According to rev-vdW-DF2//r2SCAN+rVV10, HCOOH on a clean germanium (100) surface, p(2×2) reconstruction with asymmetric (buckled) dimers (adsorbed as the whole molecule, 0.78 per square nanometre) (remark: the same calculation in r2SCAN+rVV10 missed its lab check) has an adsorption energy, defined as E(adsorbate/surface) − E(surface) − E(free adsorbate) of -0.65 eV. According to RPA+rSE@PBEsol//r2SCAN+rVV10, AlCl3 adsorbed on Si(100)-(2×1), with one NH2 and one H on each dimer, and every NH2 on the same side of the row (coverage 0.85 per nm², intact) (remark: not checked against measurements; counts from the monomer, though the vapour can be largely dimers) has an adsorption energy, defined as E(adsorbate/surface) − E(surface) − E(free adsorbate) of -2.09 eV. According to rev-vdW-DF2//r2SCAN+rVV10, SiMe3Cl adsorbed on α-cristobalite SiO2(101) with 4.9 single silanols per nm² (coverage 0.61 per nm², intact) (remark: the same calculation in r2SCAN+rVV10 missed its lab check) has an adsorption energy, defined as E(adsorbate/surface) − E(surface) − E(free adsorbate) of -0.52 eV. At the RPBE-D3//r2SCAN+rVV10 level, adsorption structure of H₂O on bare, non-hydroxylated α-Al₂O₃(1-102) (adsorbed as the whole molecule, 0.82 per square nanometre) shows an adsorption energy, defined as E(adsorbate/surface) − E(surface) − E(free adsorbate) of -1.36 eV. At the rev-vdW-DF2 level, SiH4 adsorbed on Mo(110) precovered with 4.5 N(CH3)2 per nm² (1.12 nm² cell) (remark: this method missed its lab check on clean surfaces; the layer rearranges into a higher form than its reference, and a lower one may exist; an adsorbed state may be short-lived; it may split as it lands) shows an energy of adsorption (negative = exothermic) of -1.00 eV and a change in E_ads with respect to the pristine surface (positive = less strongly bound) of 1.45 eV. At the optB88-vdW//rev-vdW-DF2 level, IrF6 adsorbed on Ir(111) precovered with 15.5 Zn per nm² (1.03 nm² cell) (remark: the same calculation in rev-vdW-DF2 missed its lab check on clean surfaces) shows an energy of adsorption (negative = exothermic) of -3.86 eV. According to r2SCAN+rVV10, HexSH adsorbed on Ru(0001), with a full layer of H in fcc hollows (coverage 0.99 per nm², intact) (remark: not checked against measurements) has an adsorption energy, defined as E(adsorbate/surface) − E(surface) − E(free adsorbate) of -0.80 eV. At the rev-vdW-DF2 level, Si2H6 adsorbed on Si-terminated C54-TiSi2(111) precovered with 4.4 CH3CH(CH3)O per nm² (1.36 nm² cell) (remark: this method missed its lab check on clean surfaces; the surface itself rearranges; the layer rearranges into a lower form than its reference; an adsorbed state may be short-lived; the search may have missed a lower arrangement of the layer) shows an energy of adsorption (negative = exothermic) of -0.24 eV. At the RPBE-D3//r2SCAN+rVV10 level, atomic F adsorbed on GaN(0001), with NH2 on three in four of the top Ga atoms and NH3 on the rest (coverage 0.95 per nm²) (remark: not checked against measurements; the slab has an unscreened polarization field; at best metastable, as a reacted form is lower in r2SCAN+rVV10) shows an adsorption energy, defined as E(adsorbate/surface) − E(surface) − E(free adsorbate) of -2.07 eV and an adsorption energy referenced to half a gas-phase F₂ molecule of -1.09 eV. At the vdW-DF2 level, MeSO3H adsorbed on bare θ-TaN(0001), ending in Ta (adsorbed as the whole molecule, 1.12 per square nanometre) (remark: the same calculation in r2SCAN+rVV10 missed its lab check; the surface is metastable, as it has a lower form; at best metastable, as a reacted form is lower in r2SCAN+rVV10) shows an adsorption energy, defined as E(adsorbate/surface) − E(surface) − E(free adsorbate) of -0.87 eV. According to HSE06-D3//r2SCAN+rVV10, HNMe2 adsorbed on bare anatase TiO2(101) (coverage 0.86 per nm², intact) has an adsorption energy, defined as E(adsorbate/surface) − E(surface) − E(free adsorbate) of -1.51 eV. According to RPBE-D3//r2SCAN+rVV10, H2S adsorbed on a free monolayer of WSe2 (coverage 0.66 per nm², intact) (remark: not checked against measurements) has an adsorption energy, defined as E(adsorbate/surface) − E(surface) − E(free adsorbate) of -0.20 eV.